DFT results

Compound & Space group & Functional & Result \\
\hline
trigonal TiULaO$_{6}$ & P$\bar{3}$1c, no. 163 & r2SCAN+U & μ_0M_s 0.088 T \\
BaPtSn2 & Cmcm & DFT (r2SCAN) & E$_{form}$ -0.82 eV/atom \\
monoclinic HfI$_{2}$Br$_{2}$ & P2/c, no. 13 & r2SCAN+rVV10 shifted to the HSE06 gap & static refractive index n(0) 2.15; high-frequency dielectric constant ε$_{∞}$ 4.61; n at 589 nm 2.26; static electronic birefringence 0.096; optical anisotropy Δn (589 nm) 0.137; Abbe's number 13 \\
CaPdCuAs2 & I-4m2 & DFT (r2SCAN) & d$_{NN}$(As–As) 2.48 Å; minimum copper–arsenic bond distance d$_{min}$ 2.50 Å; minimum palladium–arsenic bond distance d$_{min}$ 2.50 Å; minimum calcium–arsenic bond distance d$_{min}$ 3.21 Å \\
monoclinic TaLiN$_{2}$ & C2/c, no. 15 & DFT (r2SCAN) & avg. Bader vol. (Li) 3.0 Å3; avg. Bader vol. (Ta) 9.6 Å3; avg. Bader vol. (N) 14.1 Å3 \\
Sr2LaSbO6 & Fm-3m & r2SCAN+SOC & valence-band Δ$_{SO}$ 0.018 eV; spin splitting of the valence band 0.00 meV; k-linear spin-splitting coefficient of the valence band 0.00 eV Å; CB spin splitting 0.00 meV; conduction band spin splitting parameter α$_{c}$ 0.00 eV Å \\
tetragonal GdPoCl & P4/nmm, no. 129 & r2SCAN+rVV10 & density of states effective mass for electrons 0.58 mₑ; N$_{c}$ at 300 K 1.1e+19 cm^-3; energy separation to the next conduction band of the same spin 0.29 eV; m$_{h}$ 0.45 mₑ; hole DOS mass m$_{dh}$ 0.93 mₑ; effective valence band density of states (300 K) 2.2e+19 cm^-3 \\
VFeNiGa & F-43m & DFT (r2SCAN) & E$_{form}$ -0.24 eV/atom \\
tetragonal Rh$_{2}$HfY & P4/mmm, no. 123 & DFT (r2SCAN) & avg. Bader vol. (Y) 14.9 Å3; avg. Bader vol. (Hf) 13.1 Å3; avg. Bader vol. (Rh) 23.3 Å3 \\
cubic Ti$_{3}$PbBa$_{4}$O$_{12}$ & Im$\bar{3}$m, no. 229 & DFT (r2SCAN) & minimum titanium–oxygen bond distance d$_{min}$ 1.93 Å; minimum lead–oxygen bond distance d$_{min}$ 2.14 Å; minimum barium–oxygen bond distance d$_{min}$ 2.87 Å \\
hexagonal RhHfGe & P$\bar{6}$2m, no. 189 & DFT (r2SCAN) & plasma frequency ω$_{p}$ 2.87 eV; root-mean-square Fermi velocity 3.04 ×10⁵ m/s; product of electrical resistivity ρ and carrier mean free path λ 19.4 ×10⁻¹⁶ Ω m²; ħω_p,min 2.35 eV; highest plasma frequency ω$_{p}$ in any direction 3.70 eV; ρ$_{0λ}$ along the best axis 13.4 ×10⁻¹⁶ Ω m² \\
tetragonal NbNaCs$_{2}$OF$_{5}$ & I4mm, no. 107 & r2SCAN shifted to the HSE06 gap & n$_{o}$(589 nm) 1.57; RI at 589 nm (along c) 1.67 \\
trigonal Ni$_{2}$YCaAs$_{2}$ & P$\bar{3}$m1, no. 164 & DFT (r2SCAN) & size of the As NMR quadrupolar coupling C$_{Q}$ 9.47 MHz; highest As NQR frequency 4.73 MHz \\
trigonal Zn$_{3}$Ti$_{2}$Hf & P$\bar{3}$m1, no. 164 & DFT (r2SCAN) & volume 16.1 Å3/atom \\
Rb4Au6Se3S2 & P31m & r2SCAN+rVV10 & E$_{form}$ -0.68 eV/atom \\
Na4U3TiN8 & C2 & r2SCAN shifted to the HSE06 gap & calculated offset of the absorption onset above the band gap 0.03 eV; direct optical absorption onset E$_{onset}$ at 10 μm⁻¹ 2.42 eV; direct-transition absorption coefficient α(589 nm) 0.00 per μm; limiting efficiency of a 0.5-micrometre-thick solar cell based on the direct absorption spectrum 13.4 % \\